Relaxed structures from a DFT study of N on O's site next to N on O's site in HfO2 (P21/c)

They can include metastable forms and reference structures, such as a clean host or a free molecule. Learned potentials proposed many of the starting structures, and made any amorphous part.

A periodic cell (Hf48N2O94, charge +4), relaxed in HSE06:
144
Lattice="-4.2463 10.3485 -5.2284 4.2463 10.3485 5.2284 11.134 -5.1742 -5.2284" pbc="T T T"
Hf 7.744 7.651 -9.068
O 6.433 6.501 -7.843
O 6.72 9.105 -7.77
O 6.628 3.928 -7.676
N 9.121 5.963 -7.148
O 3.423 6.891 -7.055
O 8.486 1.877 -6.943
N 9.129 4.897 -6.879
Hf 0.005 7.98 -6.772
Hf 5.076 8.054 -6.781
Hf 7.325 0.225 -6.303
Hf 2.218 5.387 -6.34
Hf 7.353 10.547 -6.317
Hf 2.213 10.567 -6.335
O 9.075 -0.81 -6.072
Hf 6.838 5.334 -6.148
O 3.983 4.335 -6.027
O 9.034 9.344 -5.998
O -1.194 9.481 -6.023
O 3.94 9.513 -6.048
O 10.946 1.311 -5.363
O 0.647 6.509 -5.352
O 5.782 11.68 -5.359
O 10.881 -3.831 -5.328
O 5.759 1.341 -5.328
O 5.585 6.558 -5.266
O 10.86 6.553 -5.322
O 0.65 11.662 -5.336
O 10.892 11.682 -5.329
O 11.044 3.884 -5.211
O 1.144 9.023 -5.145
O 6.252 9.012 -5.136
O 6.168 3.838 -5.029
O 8.092 6.037 -4.72
O 8.098 11.212 -4.451
O 8.072 0.882 -4.415
O 2.899 6.017 -4.41
O 2.966 11.223 -4.439
O -2.17 11.253 -4.388
Hf 9.779 -0.177 -4.165
Hf -0.413 10.142 -4.207
Hf 4.68 10.141 -4.146
Hf 9.795 10.126 -4.13
Hf 9.797 15.288 -4.146
Hf 4.545 4.937 -4.025
Hf 9.832 5.052 -3.992
Hf 6.885 2.357 -3.659
Hf 12.017 2.354 -3.699
Hf 1.802 7.573 -3.732
Hf 6.882 7.574 -3.668
Hf 12.051 7.572 -3.678
Hf 1.82 12.719 -3.714
Hf 6.885 12.713 -3.725
Hf 12.013 12.729 -3.694
O 8.582 3.552 -3.477
O 8.643 -1.709 -3.441
O 3.431 3.442 -3.362
O -1.613 8.616 -3.444
O 3.509 8.63 -3.423
O 8.609 8.616 -3.406
O 3.503 13.815 -3.405
O 8.616 13.783 -3.426
O -1.66 13.745 -3.287
O 5.318 1.247 -2.712
O 10.44 1.277 -2.749
O 0.212 6.433 -2.739
O 5.324 6.414 -2.693
O 10.467 6.443 -2.685
O 0.211 11.636 -2.718
O 5.316 11.586 -2.731
O 10.471 11.595 -2.711
O 5.342 16.781 -2.728
O 5.823 -1.256 -2.519
O 0.678 3.929 -2.521
O 5.76 3.894 -2.457
O 10.938 3.937 -2.507
O 0.686 9.104 -2.527
O 5.823 9.055 -2.509
O 10.92 9.089 -2.501
O 0.725 14.317 -2.48
O 5.823 14.26 -2.512
O 7.699 6.786 -1.908
O 2.488 1.686 -1.802
O 7.654 1.727 -1.826
O 12.771 1.679 -1.847
O 2.518 6.87 -1.83
O 12.765 6.905 -1.803
O 7.614 12.028 -1.836
O 2.504 12.071 -1.797
O 2.528 17.262 -1.815
Hf -0.905 2.81 -1.556
Hf -0.788 7.809 -1.64
Hf 4.215 2.761 -1.496
Hf 9.368 2.804 -1.527
Hf 4.225 7.957 -1.516
Hf 9.352 7.985 -1.51
Hf 9.282 13.079 -1.536
Hf 4.249 13.15 -1.527
Hf -0.684 13.27 -1.485
Hf 1.319 0.196 -1.08
Hf 1.382 5.361 -1.097
Hf 6.455 5.365 -1.07
Hf 6.43 10.542 -1.073
Hf 1.349 10.575 -1.091
Hf 1.383 15.802 -1.06
Hf 11.611 5.393 -1.045
O 8.175 4.279 -0.793
O 13.314 4.288 -0.769
O 2.996 9.435 -0.787
O 8.145 9.441 -0.789
O 3.065 14.663 -0.8
O 3.027 4.238 -0.731
O 4.866 6.478 -0.094
O 10.038 6.516 -0.098
O 4.852 11.656 -0.108
O 0.228 3.85 0.064
O 5.353 3.83 0.146
O 10.497 3.846 0.102
O 5.333 9.004 0.109
O 10.497 9.041 0.101
O 0.288 14.236 0.121
O 5.383 14.169 0.091
O 0.242 19.367 0.146
O 2.073 6.024 0.813
O 7.216 6.074 0.778
O 12.367 6.059 0.821
O 2.01 11.178 0.814
O 7.195 11.233 0.782
O 2.087 16.413 0.847
Hf 3.797 4.965 1.108
Hf 8.924 4.965 1.083
Hf 3.767 10.124 1.096
Hf 8.904 10.133 1.085
Hf 3.821 15.294 1.052
Hf 6.02 7.551 1.527
Hf 11.14 7.559 1.521
Hf 5.981 12.687 1.532
O 2.56 8.639 1.819
O 7.729 8.65 1.821
O 2.629 13.794 1.787
O 4.449 6.44 2.514
O 4.416 11.596 2.51
O 4.896 9.091 2.734
Hf 3.347 7.959 3.697

A periodic cell (Hf48N2O94, charge +3, net moment 1 μB), relaxed in HSE06:
144
Lattice="-4.2463 10.3485 -5.2284 4.2463 10.3485 5.2284 11.134 -5.1742 -5.2284" pbc="T T T"
Hf 7.73 7.622 -9.053
O 6.347 6.48 -7.892
O 6.718 9.083 -7.755
O 6.623 3.921 -7.708
O 3.412 6.889 -7.051
N 8.989 6.052 -7.009
O 8.483 1.877 -6.948
N 9.202 4.932 -6.768
Hf -0.005 7.985 -6.76
Hf 5.079 8.033 -6.77
Hf 7.331 0.23 -6.309
Hf 2.215 5.386 -6.331
Hf 7.356 10.54 -6.317
Hf 2.209 10.569 -6.329
Hf 6.971 5.339 -6.225
O 9.076 -0.815 -6.073
O 3.96 4.312 -6.025
O 9.027 9.328 -6.001
O -1.192 9.493 -6.023
O 3.934 9.502 -6.043
O 10.931 1.322 -5.366
O 5.783 11.676 -5.361
O 10.88 -3.835 -5.341
O 5.76 1.343 -5.331
O 0.645 6.51 -5.343
O 5.651 6.538 -5.303
O 10.895 6.544 -5.299
O 0.646 11.668 -5.339
O 10.889 11.676 -5.336
O 11.118 3.868 -5.164
O 6.211 3.846 -5.078
O 1.133 9.028 -5.133
O 6.247 9.009 -5.126
O 8.08 6.03 -4.588
O 8.101 11.207 -4.453
O 8.071 0.874 -4.418
O 2.924 6.031 -4.42
O -2.183 11.246 -4.389
O 2.971 11.227 -4.443
Hf 9.78 -0.184 -4.163
Hf -0.432 10.15 -4.17
Hf 4.589 4.945 -4.069
Hf 4.682 10.135 -4.143
Hf 9.8 10.116 -4.136
Hf 9.792 15.29 -4.147
Hf 9.838 5.049 -4.001
Hf 6.892 2.366 -3.677
Hf 12.012 2.36 -3.704
Hf 1.796 7.571 -3.726
Hf 6.894 7.555 -3.676
Hf 12.054 7.567 -3.681
Hf 1.817 12.715 -3.714
Hf 6.888 12.708 -3.724
Hf 12.016 12.73 -3.698
O 8.612 3.517 -3.489
O -1.608 8.602 -3.459
O 8.638 -1.709 -3.436
O 3.451 3.456 -3.376
O 3.506 8.632 -3.421
O 8.613 8.622 -3.396
O 3.503 13.817 -3.404
O 8.609 13.787 -3.429
O -1.67 13.738 -3.305
O 5.322 1.253 -2.718
O 10.445 1.263 -2.746
O 5.327 6.417 -2.707
O 10.463 6.439 -2.681
O 0.194 6.456 -2.728
O 0.249 11.626 -2.727
O 5.319 11.591 -2.733
O 10.471 11.59 -2.718
O 5.334 16.781 -2.723
O 5.817 -1.256 -2.512
O 0.677 3.94 -2.518
O 5.78 3.901 -2.479
O 10.936 3.935 -2.494
O 0.709 9.099 -2.521
O 5.816 9.066 -2.502
O 10.928 9.088 -2.501
O 0.704 14.295 -2.486
O 5.823 14.261 -2.509
O 7.677 6.825 -1.862
O 2.495 1.699 -1.804
O 7.652 1.727 -1.83
O 12.772 1.677 -1.841
O 2.521 6.869 -1.83
O 12.767 6.902 -1.803
O 7.623 12.027 -1.838
O 2.52 12.067 -1.796
O 2.518 17.261 -1.804
Hf -0.902 2.809 -1.556
Hf -0.808 7.882 -1.625
Hf 4.221 2.775 -1.507
Hf 9.366 2.799 -1.529
Hf 4.231 7.96 -1.519
Hf 9.352 7.991 -1.505
Hf 9.296 13.094 -1.539
Hf -0.718 13.214 -1.505
Hf 4.249 13.153 -1.525
Hf 1.326 0.201 -1.082
Hf 1.367 5.378 -1.096
Hf 6.456 5.371 -1.073
Hf 6.436 10.545 -1.077
Hf 1.353 10.573 -1.089
Hf 1.367 15.782 -1.066
Hf 11.604 5.393 -1.045
O 8.179 4.286 -0.802
O 13.308 4.288 -0.778
O 3.011 9.439 -0.787
O 8.154 9.454 -0.784
O 3.064 14.665 -0.799
O 3.025 4.248 -0.74
O 4.866 6.479 -0.098
O 10.031 6.518 -0.094
O 4.866 11.662 -0.11
O 0.228 3.841 0.075
O 5.355 3.832 0.136
O 10.493 3.844 0.107
O 5.344 9.003 0.112
O 10.498 9.041 0.105
O 0.276 14.217 0.111
O 5.377 14.179 0.099
O 0.239 19.365 0.134
O 2.067 6.025 0.813
O 7.209 6.061 0.79
O 12.354 6.056 0.82
O 2.038 11.187 0.817
O 7.199 11.235 0.788
O 2.072 16.397 0.845
Hf 3.787 4.954 1.104
Hf 8.924 4.964 1.087
Hf 3.777 10.124 1.096
Hf 8.907 10.137 1.089
Hf 3.813 15.306 1.062
Hf 6.019 7.546 1.529
Hf 11.137 7.558 1.526
Hf 5.995 12.701 1.53
O 2.569 8.634 1.816
O 7.729 8.647 1.824
O 2.631 13.795 1.788
O 4.448 6.43 2.509
O 4.429 11.603 2.506
O 4.9 9.091 2.733
Hf 3.345 7.959 3.695

A periodic cell (Hf48N2O94, charge +2, net moment 2 μB), relaxed in HSE06:
144
Lattice="-4.2463 10.3485 -5.2284 4.2463 10.3485 5.2284 11.134 -5.1742 -5.2284" pbc="T T T"
Hf 7.725 7.624 -9.031
O 6.386 6.409 -7.925
O 6.622 3.849 -7.757
O 6.72 9.068 -7.728
O 8.518 1.704 -7.053
O 3.459 6.843 -7.063
Hf -0.007 7.992 -6.746
Hf 5.127 7.979 -6.742
Hf 7.328 0.207 -6.318
Hf 7.187 5.173 -6.346
Hf 2.221 5.388 -6.324
Hf 2.208 10.562 -6.321
Hf 7.356 10.574 -6.319
N 8.506 6.933 -6.076
O 9.044 -0.877 -6.019
O 3.939 4.278 -6.007
O 9.006 4.301 -6.013
O -1.211 9.473 -5.986
O 3.921 9.452 -6.028
O 9.104 9.517 -6.031
O 10.884 -3.827 -5.351
O 10.902 1.329 -5.351
O 5.762 11.691 -5.355
O 5.759 1.327 -5.338
O 0.658 6.508 -5.348
O 5.816 6.459 -5.292
O 10.996 6.512 -5.344
O 0.637 11.676 -5.333
O 10.914 11.688 -5.337
O 6.242 3.838 -5.101
O 1.118 9.03 -5.111
O 6.227 9.034 -5.122
N 8.397 6.557 -4.88
O 2.962 11.246 -4.454
O 8.083 11.247 -4.452
O 8.09 0.906 -4.439
O 2.962 6.068 -4.435
O -2.205 11.239 -4.337
Hf 9.893 4.929 -4.156
Hf 9.781 15.288 -4.167
Hf 9.778 -0.19 -4.146
Hf 4.634 4.962 -4.112
Hf 9.785 10.149 -4.136
Hf -0.463 10.151 -4.123
Hf 4.649 10.152 -4.149
Hf 6.893 2.364 -3.679
Hf 12.045 2.354 -3.698
Hf 12.057 7.54 -3.698
Hf 1.769 7.563 -3.707
Hf 6.824 7.636 -3.658
Hf 1.785 12.728 -3.709
Hf 6.869 12.719 -3.723
Hf 12.033 12.701 -3.712
O 8.649 -1.717 -3.396
O 3.465 3.476 -3.378
O 8.561 3.594 -3.404
O -1.66 8.657 -3.39
O 3.485 8.651 -3.398
O 8.555 8.724 -3.361
O 3.479 13.842 -3.397
O 8.579 13.816 -3.413
O -1.675 13.733 -3.293
O 10.462 6.416 -2.756
O 5.33 1.254 -2.719
O 10.453 1.256 -2.735
O 0.198 6.45 -2.733
O 5.311 6.443 -2.707
O 0.187 11.635 -2.71
O 5.312 11.598 -2.732
O 10.448 11.589 -2.727
O 5.354 16.788 -2.729
O 5.818 -1.262 -2.498
O 0.679 3.929 -2.503
O 5.787 3.918 -2.494
O 10.938 3.909 -2.517
O 0.67 9.106 -2.5
O 5.801 9.081 -2.496
O 10.919 9.071 -2.5
O 0.703 14.293 -2.499
O 5.808 14.264 -2.504
O 7.718 6.749 -1.986
O 2.513 1.694 -1.798
O 7.664 1.7 -1.843
O 12.773 1.714 -1.824
O 2.516 6.873 -1.815
O 12.774 6.879 -1.826
O 7.626 12.012 -1.846
O 2.529 12.057 -1.832
O 2.544 17.226 -1.833
Hf -0.907 2.809 -1.551
Hf 4.221 2.792 -1.511
Hf 9.356 2.819 -1.531
Hf -0.904 7.967 -1.543
Hf 4.214 7.96 -1.507
Hf 9.358 7.971 -1.543
Hf 9.289 13.085 -1.54
Hf -0.755 13.216 -1.461
Hf 4.242 13.156 -1.525
Hf 1.328 0.206 -1.069
Hf 1.333 5.395 -1.098
Hf 6.458 5.379 -1.088
Hf 11.587 5.392 -1.092
Hf 6.445 10.549 -1.067
Hf 1.375 10.567 -1.099
Hf 1.368 15.769 -1.081
O 8.147 4.26 -0.763
O 13.3 4.29 -0.794
O 8.135 9.4 -0.759
O 3.055 9.459 -0.785
O 3.056 14.641 -0.788
O 3.011 4.25 -0.739
O 4.872 6.477 -0.098
O 10.028 6.507 -0.126
O 4.891 11.672 -0.11
O 5.353 3.844 0.124
O 0.222 3.852 0.091
O 10.485 3.856 0.099
O 0.226 9.014 0.111
O 5.365 9.002 0.118
O 10.494 9.021 0.116
O 0.267 14.208 0.124
O 5.379 14.188 0.112
O 0.232 19.372 0.122
O 7.241 6.115 0.74
O 2.066 6.015 0.815
O 12.355 6.07 0.782
O 2.109 11.219 0.805
O 7.219 11.245 0.783
O 2.107 16.419 0.788
Hf 3.778 4.942 1.107
Hf 8.92 4.969 1.084
Hf 3.803 10.13 1.101
Hf 8.915 10.12 1.091
Hf 3.816 15.312 1.08
Hf 6.023 7.548 1.53
Hf 11.158 7.549 1.526
Hf 6.015 12.713 1.535
O 2.615 8.627 1.814
O 2.613 13.827 1.816
O 7.719 8.67 1.857
O 4.453 6.434 2.504
O 4.45 11.607 2.507
O 4.928 9.097 2.743
Hf 3.361 7.97 3.699

A periodic cell (Hf48N2O94, charge +4), relaxed in DD-r2SCAN (22% exact exchange):
144
Lattice="-4.2408 10.328 -5.2028 4.2408 10.328 5.2028 11.0645 -5.164 -5.2028" pbc="T T T"
Hf 7.681 7.639 -9.024
O 6.369 6.491 -7.803
O 6.674 9.091 -7.733
O 6.584 3.926 -7.645
N 9.051 5.943 -7.109
O 3.369 6.906 -6.997
O 8.411 1.899 -6.888
N 9.078 4.882 -6.843
Hf -0.011 7.964 -6.737
Hf 5.035 8.039 -6.744
Hf 7.274 0.225 -6.271
Hf 2.19 5.377 -6.307
Hf 2.186 10.548 -6.303
Hf 7.298 10.528 -6.285
O 9.03 -0.783 -6.061
Hf 6.786 5.324 -6.12
O 3.971 4.36 -6.019
O 8.982 9.34 -5.98
O -1.19 9.487 -6.013
O 3.923 9.521 -6.037
O 10.807 -3.819 -5.297
O 5.711 1.342 -5.297
O 10.87 1.316 -5.331
O 0.624 6.503 -5.32
O 10.785 6.544 -5.293
O 0.629 11.646 -5.306
O 5.733 11.662 -5.326
O 10.817 11.662 -5.297
O 10.992 3.881 -5.184
O 5.542 6.55 -5.234
O 1.13 9.007 -5.122
O 6.214 8.994 -5.113
O 6.128 3.829 -5.008
O 8.035 6.025 -4.691
O 8.008 0.862 -4.374
O 2.855 5.984 -4.365
O -2.182 11.218 -4.354
O 2.926 11.182 -4.396
O 8.034 11.174 -4.409
Hf -0.421 10.128 -4.185
Hf 9.724 -0.171 -4.142
Hf 4.649 10.128 -4.123
Hf 9.738 10.112 -4.106
Hf 9.741 15.266 -4.123
Hf 4.514 4.935 -4.002
Hf 9.776 5.049 -3.972
Hf 11.946 2.359 -3.682
Hf 1.781 7.564 -3.713
Hf 6.84 7.564 -3.651
Hf 11.982 7.563 -3.659
Hf 1.8 12.7 -3.695
Hf 6.842 12.696 -3.704
Hf 11.942 12.711 -3.675
Hf 6.841 2.359 -3.641
O 8.541 3.536 -3.474
O 8.611 -1.726 -3.442
O 3.425 3.413 -3.369
O -1.604 8.586 -3.443
O 3.498 8.594 -3.426
O 8.573 8.584 -3.402
O 8.582 13.739 -3.426
O 3.493 13.77 -3.404
O -1.65 13.707 -3.284
O 5.28 1.246 -2.694
O 10.376 1.275 -2.729
O 0.197 6.421 -2.72
O 5.286 6.403 -2.674
O 10.405 6.432 -2.666
O 0.199 11.613 -2.703
O 5.278 11.566 -2.71
O 10.407 11.574 -2.691
O 5.304 16.75 -2.708
O 5.795 -1.247 -2.509
O 0.676 3.927 -2.513
O 10.885 3.934 -2.497
O 5.793 9.045 -2.499
O 0.678 9.092 -2.516
O 10.868 9.078 -2.491
O 5.796 14.239 -2.502
O 0.721 14.291 -2.473
O 5.734 3.893 -2.448
O 7.647 6.792 -1.881
O 2.456 1.711 -1.772
O 7.599 1.747 -1.798
O 12.691 1.698 -1.819
O 2.485 6.885 -1.8
O 12.685 6.917 -1.774
O 7.556 12.034 -1.802
O 2.471 12.075 -1.766
O 2.496 17.255 -1.784
Hf -0.792 7.799 -1.625
Hf -0.902 2.805 -1.546
Hf 4.193 2.756 -1.489
Hf 9.321 2.8 -1.516
Hf 4.204 7.943 -1.507
Hf 9.306 7.97 -1.5
Hf 4.226 13.125 -1.518
Hf 9.237 13.055 -1.525
Hf -0.682 13.243 -1.48
Hf 1.309 0.197 -1.076
Hf 1.37 5.354 -1.093
Hf 6.42 5.354 -1.062
Hf 6.395 10.522 -1.067
Hf 1.34 10.554 -1.084
Hf 1.373 15.771 -1.054
Hf 11.551 5.383 -1.039
O 8.149 4.293 -0.803
O 13.263 4.304 -0.782
O 2.999 9.444 -0.802
O 8.119 9.447 -0.802
O 3.065 14.659 -0.812
O 3.029 4.259 -0.75
O 4.837 6.473 -0.088
O 9.983 6.508 -0.092
O 4.823 11.64 -0.102
O 0.235 3.844 0.059
O 5.334 3.824 0.143
O 10.455 3.84 0.099
O 5.315 8.989 0.106
O 10.455 9.024 0.098
O 5.365 14.144 0.087
O 0.294 14.207 0.117
O 0.249 19.33 0.14
O 2.05 5.996 0.827
O 7.17 6.044 0.796
O 12.294 6.028 0.839
O 1.987 11.136 0.831
O 7.147 11.19 0.8
O 2.066 16.364 0.864
Hf 3.809 15.271 1.05
Hf 3.783 4.963 1.103
Hf 8.887 4.962 1.081
Hf 3.754 10.111 1.093
Hf 8.867 10.12 1.082
Hf 5.994 7.544 1.521
Hf 11.091 7.551 1.514
Hf 5.956 12.67 1.524
O 2.571 8.604 1.792
O 7.714 8.614 1.795
O 2.639 13.747 1.76
O 4.43 6.427 2.507
O 4.397 11.574 2.504
O 4.888 9.078 2.716
Hf 3.344 7.943 3.681

A periodic cell (Hf48N2O94, charge +3, net moment 1 μB), relaxed in DD-r2SCAN (22% exact exchange):
144
Lattice="-4.2408 10.328 -5.2028 4.2408 10.328 5.2028 11.0645 -5.164 -5.2028" pbc="T T T"
Hf 7.667 7.609 -9.008
O 6.285 6.468 -7.85
O 6.577 3.917 -7.676
O 6.672 9.067 -7.719
N 8.922 6.046 -6.978
O 3.36 6.9 -6.996
O 8.408 1.895 -6.894
Hf 5.009 2.739 -6.732
N 9.147 4.932 -6.738
Hf -0.022 7.968 -6.725
Hf 5.037 8.016 -6.735
Hf 7.278 0.228 -6.278
Hf 2.185 5.374 -6.3
Hf 2.181 10.547 -6.298
Hf 7.3 10.519 -6.285
Hf 6.917 5.327 -6.194
O 9.03 -0.79 -6.061
O 3.942 4.331 -6.016
O 8.974 9.321 -5.983
O -1.189 9.494 -6.01
O 3.915 9.508 -6.032
O 10.805 -3.825 -5.309
O 5.712 1.343 -5.3
O 10.855 1.326 -5.333
O 0.622 6.502 -5.311
O 5.605 6.527 -5.271
O 10.82 6.535 -5.27
O 0.624 11.65 -5.309
O 5.734 11.656 -5.328
O 10.814 11.655 -5.304
O 6.169 3.835 -5.055
O 11.061 3.865 -5.143
O 1.119 9.01 -5.111
O 6.208 8.99 -5.103
O 8.022 6.012 -4.557
O 8.007 0.853 -4.378
O 2.881 5.998 -4.377
O -2.194 11.211 -4.358
O 2.931 11.186 -4.402
O 8.036 11.168 -4.413
Hf 9.724 -0.18 -4.141
Hf -0.44 10.134 -4.147
Hf 4.65 10.12 -4.121
Hf 9.743 10.101 -4.113
Hf 9.735 15.265 -4.125
Hf 4.556 4.939 -4.047
Hf 9.78 5.044 -3.983
Hf 6.848 2.366 -3.659
Hf 11.941 2.361 -3.687
Hf 6.85 7.545 -3.657
Hf 1.775 7.56 -3.707
Hf 11.984 7.557 -3.663
Hf 1.797 12.695 -3.696
Hf 6.844 12.689 -3.704
Hf 11.945 12.711 -3.679
O 8.571 3.497 -3.487
O -1.601 8.573 -3.454
O 8.603 -1.727 -3.437
O 3.442 3.428 -3.38
O 3.495 8.595 -3.423
O 8.575 8.589 -3.392
O 8.573 13.741 -3.429
O 3.492 13.771 -3.403
O -1.66 13.701 -3.302
O 5.284 1.25 -2.699
O 10.381 1.259 -2.726
O 0.18 6.442 -2.709
O 5.288 6.404 -2.688
O 10.4 6.426 -2.662
O 0.239 11.602 -2.712
O 5.28 11.569 -2.713
O 10.407 11.568 -2.698
O 5.295 16.748 -2.704
O 5.788 -1.248 -2.503
O 0.674 3.936 -2.509
O 5.752 3.898 -2.47
O 10.883 3.929 -2.486
O 0.702 9.083 -2.511
O 5.787 9.053 -2.493
O 10.876 9.075 -2.493
O 5.795 14.237 -2.5
O 0.701 14.269 -2.478
O 2.464 1.719 -1.777
O 7.597 1.745 -1.803
O 12.692 1.693 -1.814
O 7.623 6.831 -1.835
O 2.489 6.879 -1.802
O 12.686 6.912 -1.774
O 7.566 12.029 -1.807
O 2.488 12.068 -1.765
O 2.486 17.25 -1.775
Hf -0.812 7.868 -1.611
Hf -0.899 2.802 -1.547
Hf 4.199 2.768 -1.499
Hf 9.318 2.793 -1.519
Hf 4.209 7.943 -1.511
Hf 9.305 7.974 -1.496
Hf 4.226 13.126 -1.515
Hf -0.715 13.187 -1.499
Hf 1.316 0.2 -1.078
Hf 1.355 5.368 -1.091
Hf 6.42 5.358 -1.066
Hf 1.342 10.55 -1.083
Hf 6.4 10.524 -1.071
Hf 1.357 15.749 -1.061
Hf 11.544 5.381 -1.04
O 3.024 4.264 -0.757
O 8.152 4.299 -0.814
O 13.256 4.302 -0.792
O 3.012 9.445 -0.801
O 8.127 9.458 -0.797
O 3.062 14.659 -0.811
O 4.837 6.472 -0.092
O 9.976 6.508 -0.088
O 4.836 11.643 -0.103
O 0.234 3.834 0.071
O 5.335 3.825 0.132
O 10.45 3.835 0.103
O 5.326 8.986 0.108
O 10.456 9.023 0.101
O 0.282 14.189 0.107
O 5.359 14.151 0.095
O 0.245 19.326 0.129
O 2.044 5.996 0.826
O 7.163 6.03 0.807
O 12.281 6.024 0.836
O 2.014 11.144 0.833
O 7.152 11.193 0.804
O 2.051 16.348 0.861
Hf 3.773 4.95 1.099
Hf 8.886 4.959 1.084
Hf 3.764 10.109 1.092
Hf 8.87 10.121 1.086
Hf 3.8 15.282 1.06
Hf 5.994 7.537 1.523
Hf 11.088 7.549 1.519
Hf 5.969 12.681 1.522
O 2.578 8.598 1.79
O 7.713 8.611 1.798
O 2.64 13.747 1.761
O 4.428 6.416 2.502
O 4.409 11.579 2.5
O 4.892 9.076 2.715
Hf 3.342 7.942 3.679

A periodic cell (Hf48N2O94, charge +2, net moment 2 μB), relaxed in DD-r2SCAN (22% exact exchange):
144
Lattice="-4.2408 10.328 -5.2028 4.2408 10.328 5.2028 11.0645 -5.164 -5.2028" pbc="T T T"
Hf 7.661 7.608 -8.985
O 6.318 6.397 -7.884
O 6.574 3.844 -7.727
O 6.673 9.051 -7.694
O 8.442 1.72 -7.002
O 3.406 6.85 -7.011
Hf -0.024 7.973 -6.713
Hf 5.085 7.959 -6.709
Hf 7.274 0.204 -6.289
Hf 7.135 5.163 -6.322
Hf 2.19 5.374 -6.294
Hf 2.179 10.538 -6.291
Hf 7.3 10.55 -6.289
N 8.438 6.929 -6.055
O 8.998 -0.855 -6.008
O 3.917 4.289 -5.997
O 8.956 4.309 -6.002
O -1.209 9.474 -5.974
O 3.899 9.452 -6.016
O 9.053 9.511 -6.016
O 10.809 -3.819 -5.319
O 5.709 1.326 -5.308
O 10.827 1.329 -5.321
O 5.767 6.446 -5.264
O 0.633 6.497 -5.318
O 10.925 6.501 -5.317
O 0.613 11.655 -5.303
O 5.712 11.669 -5.325
O 10.839 11.666 -5.308
O 6.203 3.828 -5.082
O 1.104 9.009 -5.091
O 6.188 9.014 -5.102
N 8.339 6.546 -4.86
O 8.026 0.887 -4.402
O 2.92 6.035 -4.395
O 2.922 11.204 -4.415
O 8.019 11.208 -4.417
O -2.219 11.197 -4.298
Hf 9.721 -0.188 -4.126
Hf 9.836 4.926 -4.141
Hf 4.601 4.954 -4.092
Hf -0.47 10.134 -4.103
Hf 4.617 10.134 -4.128
Hf 9.728 10.131 -4.117
Hf 9.723 15.262 -4.147
Hf 6.846 2.363 -3.663
Hf 11.974 2.353 -3.682
Hf 11.987 7.529 -3.681
Hf 1.749 7.551 -3.69
Hf 1.766 12.706 -3.692
Hf 6.824 12.697 -3.706
Hf 11.962 12.678 -3.696
Hf 6.779 7.622 -3.643
O 8.612 -1.734 -3.398
O 3.453 3.448 -3.38
O 8.517 3.578 -3.403
O -1.646 8.619 -3.394
O 3.473 8.613 -3.4
O 8.513 8.697 -3.354
O 3.466 13.796 -3.397
O 8.541 13.77 -3.415
O -1.666 13.694 -3.291
O 5.289 1.25 -2.703
O 10.387 1.253 -2.719
O 0.183 6.434 -2.716
O 5.272 6.429 -2.691
O 10.397 6.403 -2.742
O 0.174 11.61 -2.694
O 5.273 11.573 -2.715
O 10.383 11.564 -2.709
O 5.312 16.754 -2.711
O 5.789 -1.257 -2.491
O 0.676 3.923 -2.495
O 5.758 3.912 -2.487
O 10.884 3.904 -2.512
O 0.666 9.089 -2.493
O 5.769 9.067 -2.487
O 10.867 9.055 -2.494
O 5.78 14.239 -2.497
O 0.699 14.266 -2.493
O 7.668 6.744 -1.967
O 2.481 1.711 -1.771
O 7.609 1.713 -1.82
O 12.691 1.73 -1.799
O 2.483 6.881 -1.787
O 12.692 6.887 -1.799
O 7.571 12.007 -1.82
O 2.497 12.055 -1.805
O 2.511 17.212 -1.804
Hf -0.904 2.8 -1.543
Hf 4.198 2.783 -1.504
Hf 9.308 2.811 -1.524
Hf -0.902 7.947 -1.537
Hf 4.19 7.942 -1.498
Hf 9.311 7.953 -1.537
Hf 4.22 13.127 -1.518
Hf 9.242 13.057 -1.533
Hf -0.753 13.186 -1.457
Hf 1.317 0.202 -1.065
Hf 1.321 5.381 -1.093
Hf 6.422 5.364 -1.082
Hf 11.526 5.379 -1.089
Hf 1.365 10.542 -1.095
Hf 6.408 10.525 -1.062
Hf 1.356 15.733 -1.076
O 3.009 4.262 -0.754
O 8.116 4.266 -0.772
O 13.247 4.302 -0.81
O 8.103 9.396 -0.768
O 3.055 9.464 -0.801
O 3.054 14.632 -0.802
O 4.842 6.467 -0.094
O 9.973 6.496 -0.123
O 4.86 11.651 -0.104
O 0.228 3.841 0.086
O 5.333 3.834 0.119
O 10.442 3.846 0.092
O 0.232 8.996 0.103
O 5.345 8.982 0.113
O 10.45 9.002 0.11
O 0.272 14.178 0.118
O 5.361 14.158 0.106
O 0.237 19.331 0.115
O 2.043 5.983 0.828
O 12.282 6.038 0.794
O 7.196 6.086 0.753
O 2.085 11.173 0.821
O 7.173 11.204 0.796
O 2.083 16.363 0.803
Hf 3.764 4.936 1.101
Hf 8.882 4.962 1.079
Hf 3.79 10.113 1.097
Hf 8.876 10.103 1.087
Hf 3.803 15.285 1.075
Hf 5.996 7.537 1.523
Hf 11.106 7.537 1.516
Hf 5.988 12.691 1.527
O 2.624 8.587 1.784
O 7.7 8.634 1.834
O 2.623 13.777 1.788
O 4.433 6.417 2.496
O 4.429 11.581 2.5
O 4.917 9.08 2.725
Hf 3.356 7.95 3.68
